Calculations on PuPt2 (Fd-3m) with HSE yield a density of states within about 0.2 eV of the Fermi level of 0.778 states/eV per atom, a spin polarisation near the Fermi level of 54.74 % and a largest spin moment on one atom of 5.098 μB. Calculations on HfN (hafnium nitride) (No. 194) (-2.25% uniaxial deformation along [0001], cell otherwise fixed) with r²SCAN yield a density of states within about 0.2 eV of the Fermi level of 0.229 states/eV per atom, an energy relative to the unstrained cell of 11.14 meV/atom and a uniaxial stress, positive in tension of -14.11 GPa. With WC, we obtain for Hf4NbN4 (hafnium niobium nitride) (No. 87) a density of states within about 0.2 eV of the Fermi level of 0.336 states/eV per atom. With LDA+SOC, we obtain for LiVSe2 (lithium vanadium selenide) (No. 164) (P = 4 GPa) a density of states within about 0.2 eV of the Fermi level of 1.102 states/eV per atom, a largest spin moment on one atom of 1.475 μB and a largest orbital moment on one atom, in size of 0.083 μB. Calculations on V5W2 (R-3m) with GGA-PBEsol yield a density of states within about 0.2 eV of the Fermi level of 1.233 states/eV per atom, a shear modulus (Hill average) of 57.27 GPa, a Young's modulus (Hill average) of 158.6 GPa, an elastic constant C11 of 304.2 GPa, an elastic constant C12 of 182.9 GPa and an elastic constant C13 of 197.8 GPa. With GGA-PBEsol, we obtain for Na2TaBr6 (sodium tantalum bromide) (No. 225) a density of states within about 0.2 eV of the Fermi level of 0.789 states/eV per atom. With MS-B86bl, we obtain for RuCuAl4 intermetallic (No. 12) (+3% uniaxial deformation along [100], cell otherwise fixed) a density of states within about 0.2 eV of the Fermi level of 0.235 states/eV per atom. Calculations on GeWF6 (R-3) with GGA-PBEsol yield a density of states within about 0.2 eV of the Fermi level of 1.725 states/eV per atom, a shear modulus (Hill average) of 8.78 GPa, a Young's modulus (Hill average) of 21.09 GPa, an elastic constant C11 of 18.76 GPa, an elastic constant C12 of 1.02 GPa and an elastic constant C13 of 15.26 GPa. Calculations on HfAgF6 (hafnium silver fluoride) (No. 148) with GGA-PBEsol (remark: doubtful: it relaxed to a cell whose proportions differ from the given one's by over 8%) yield a density of states within about 0.2 eV of the Fermi level of 0.816 states/eV per atom. Calculations on YZr4TiGe4 (P4/m) with GGA-PBEsol yield a density of states within about 0.2 eV of the Fermi level of 0.918 states/eV per atom, a shear modulus (Hill average) of 75.20 GPa, a Young's modulus (Hill average) of 187.2 GPa, an elastic constant C11 of 230.9 GPa, an elastic constant C12 of 64.23 GPa and an elastic constant C13 of 82.55 GPa. Calculations on Ru4Pd4Ni intermetallic (No. 139) (+3% uniaxial deformation along [001], cell otherwise fixed) with r²SCAN yield a density of states within about 0.2 eV of the Fermi level of 1.496 states/eV per atom, an energy relative to the unstrained cell of 13.49 meV/atom and a uniaxial stress, positive in tension of 10.21 GPa. Calculations on Cd2SeTe (No. 59) with rSCAN yield a density of states within about 0.2 eV of the Fermi level of 0.219 states/eV per atom. With GGA-PBEsol, we obtain for Zr2W2N3 (zirconium tungsten nitride) (No. 12) (uniaxial strain ∥ [100]: +1.6%) a density of states within about 0.2 eV of the Fermi level of 0.251 states/eV per atom, an energy relative to the unstrained cell of 2.888 meV/atom and a uniaxial stress, positive in tension of 4.750 GPa. Calculations on La6Co2Mn intermetallic (No. 162) with HSE (remark: doubtful) yield a density of states within about 0.2 eV of the Fermi level of 0.714 states/eV per atom. With r²SCAN, we obtain for SrNiPdSi (strontium nickel palladium silicide) (No. 164) a density of states within about 0.2 eV of the Fermi level of 0.524 states/eV per atom and an energy relative to the R3m structure of -0.66 meV/atom. With r2SCAN+D3(BJ), we obtain for Ga2In2N3As (No. 6) a density of states within about 0.2 eV of the Fermi level of 0.101 states/eV per atom.